Task: estimate the DFT-PBEsol result for tetragonal Au4ZrMg2Ge (space group P4/mmm, no. 123).
Answer: volume 18 Å³ per atom

Q: What does MACE-MPA-0 (machine-learned potential) give for rhombohedral GaPd2La (space group R-3m, no. 166)?
A: The volume is 21 Å³ per atom.

Q: What does DFT-PBEsol give for orthorhombic GeSiO4 (space group Cmmm, no. 65) (-1% biaxial strain in the (001) plane)?
A: The volume is 9 Å³ per atom.

Q: What does HSE06+D3(BJ) give for V3S2 (space group I4/mmm) (at 6 GPa)?
A: The volume is 12 Å³ per atom.

Q: What does DFT-HSE06 give for SrCaPt2Ga (space group Imm2) (-0.5% biaxial strain in the (010) plane)?
A: The volume is 22 Å³ per atom.

Q: What does SG4 give for rhombohedral Sn5SSe3Te (space group R3m, no. 160) (+1.5% uniaxial strain along [0001])?
A: The volume is 26 Å³ per atom.

Q: What does DFT-r2SCAN give for monoclinic In3Na2Br5 (space group C2/m, no. 12)?
A: The volume is 32 Å³ per atom.

Q: What does AM05 give for hexagonal SnAgZr (space group P6_3mc, no. 186)?
A: The volume is 20 Å³ per atom.

Q: What does rMS-RPBEl give for cubic Al8AuPt3 (space group Pm-3m, no. 221)?
A: The volume is 18 Å³ per atom.

Task: estimate the DFT-PBEsol result for cubic WZr3 (space group Pm-3n, no. 223).
Answer: volume 20 Å³ per atom

Task: estimate the SCAN+rVV10 result for Pt9Al2Sn (space group P-3m1).
Answer: volume 15 Å³ per atom

Q: What does Stillinger-Weber (force field) give for Hg8S6SeTe (space group R3m)?
A: The volume is 26 Å³ per atom.

Q: What does HSE06+D3(BJ) give for ZrTe2S6 (space group C2/m)?
A: The volume is 23 Å³ per atom.

Q: What does PET-OMat-S (machine-learned potential) give for trigonal PtSi4C4Sn (space group P3m1, no. 156) (+1% biaxial strain in the (11-20) plane)?
A: The volume is 13 Å³ per atom.

Task: estimate the SevenNet-l3i5+D3(BJ) (machine-learned potential) result for tetragonal InBN2 (space group P-4m2, no. 115) (+1.5% uniaxial strain along [001]).
Answer: volume 10 Å³ per atom

Q: What does LDA+U give for cubic TaTi3N (space group Pm-3m, no. 221)?
A: The volume is 14 Å³ per atom.